Task: estimate the r2SCAN+rVV10 result for a (201)-oriented As₂Te₂S surface (space group C2/m).
Answer: ionization energy 5.00 eV

Q: What does r2SCAN+D4 give for the (001) surface of VS2I2 (space group P-1)?
A: The ionization energy is 5.87 eV.

Task: estimate the r²SCAN result for a (112̄)-oriented yavapaiite-type BaGe(PO₄)₂ surface (space group C2/m).
Answer: ionization energy 7.56 eV

Task: estimate the r²SCAN result for the (101̄1) face of scandium iridium oxide Sc₂IrO₆ (space group P321).
Answer: ionization energy 6.15 eV

Q: What does r²SCAN give for the (100) face of calcium tantalum oxide Ca₄Ta₆O₁₉ (space group I23)?
A: The ionization energy is 7.08 eV.

Q: What does r2SCAN+rVV10 give for a (102)-oriented ordered Mg₀.₅Cd₀.₂₅Zn₀.₂₅Se surface (space group I4̄2m)?
A: The ionization energy is 6.23 eV.

Q: What does r²SCAN give for the (100) face of calcium magnesium germanide CaMgGe (space group Pnma)?
A: The ionization energy is 2.10 eV.

Q: What does r²SCAN give for a (100)-oriented Ca₂SiSe₄ surface (space group Pnma)?
A: The ionization energy is 5.75 eV.

Task: estimate the r²SCAN result for the (110) face of yttrium pyrogermanate (Y₂Ge₂O₇) (space group C2/m).
Answer: ionization energy 6.80 eV

Q: What does r2SCAN+rVV10 give for the (100) face of zinc tantalum nitride Zn₂TaN₃ (space group Cmc2₁)?
A: The ionization energy is 5.80 eV.

Q: What does r²SCAN give for the (031) surface of Th2Al2C3 (space group Pnnm)?
A: The ionization energy is 3.00 eV.

Q: What does r²SCAN give for the (011) face of rubidium peroxide (Rb₂O₂) (space group Immm)?
A: The ionization energy is 1.74 eV.

Q: What does r2SCAN+rVV10 give for the (010) face of indium niobate (InNbO₄) (space group P2/c)?
A: The ionization energy is 7.34 eV.

Q: What does r²SCAN give for a (101̄2)-oriented K₃BrCl₂ surface (space group P3̄m1)?
A: The ionization energy is 6.12 eV.

Task: estimate the r2SCAN+rVV10 result for a (001)-oriented defect stannite HgIn₂Te₄ surface.
Answer: ionization energy 5.07 eV

Task: estimate the r²SCAN result for the (101) face of BaBiO(BO₃) (space group Pnma).
Answer: ionization energy 5.72 eV